Calculated properties

formula  symmetry  case  functional  remark  result
LaZn$_{3}$Al  I4mm, no. 107  at 8 GPa  OFR2  -  density of electronic states g(E) within roughly 0.2 eV on either side of the Fermi level 0.412 states/eV per atom
Sr2Ir  C2/m  -  HSE12s+SOC  -  calculated energy gap 0.00 eV
ordered Ga$_{0.6}$In$_{0.4}$  R$\bar{3}$m, no. 166  -  r2SCAN-L  -  calculated energy gap 0.00 eV
CrFe4Rh  F-43m  +1.5% biaxial strain in the (001) plane  r2SCAN  doubtful  volume per atom 13.2 Å3/atom
ordered Ge$_{1.75}$Si$_{0.25}$C  P3m1, no. 156  -  PET-MAD-S 1.6 (machine-learned potential)  -  Hill shear modulus 66.63 GPa; E$_{VRH}$ 166.0 GPa; single-crystal elastic constant C11 190.1 GPa; single-crystal elastic constant C12 49.12 GPa; single-crystal elastic constant C13 61.90 GPa; single-crystal elastic constant C33 267.7 GPa
LiGaS2  Amm2  -  AM05  doubtful: the gap is so narrow that the bands may be inverted  m$_{h}$* (harmonic average over directions) 1.529 m₀
NaLiInSbS4  P2/m  -  HSE06  -  calculated minimum vertical band gap 2.165 eV; m$_{h}$* (harmonic average over directions) 0.575 m₀
MnNi$_{2}$Pd$_{2}$Cu$_{3}$  P4mm, no. 99  -  PBEsol  -  density of electronic states g(E) within roughly 0.2 eV on either side of the Fermi level 0.913 states/eV per atom; spin polarization near E$_{F}$ 13.96 %; highest spin moment of any atom 3.312 Bohr magnetons
CoAg8  I4/mmm  -  PET-OMat-S (machine-learned potential)  -  min. optical phonon freq. at Γ (imag. as negative) 77.68 cm-1
Cd2Zn4S3Se3  P3m1  -  HSE06  -  calculated minimum vertical band gap 1.733 eV; m$_{h}$* (harmonic average over directions) 0.447 m₀
SiP$_{2}$O$_{6}$F$_{2}$  P$\bar{3}$, no. 147  +1.5% biaxial strain in the (0001) plane  HSE06+D3  -  a-axis length 4.821 Å; c 6.426 Å; calculated density 2.876 g/cm³; mean NN distance 1.532 Å; shortest Si–neighbor distance in the first coordination shell 1.761 Å; d$_{max}$ from Si to its first coordination shell 1.761 Å
CeIrAl4Sn2  P4/mmm  -  mBEEF  -  volume per atom 21.0 Å3/atom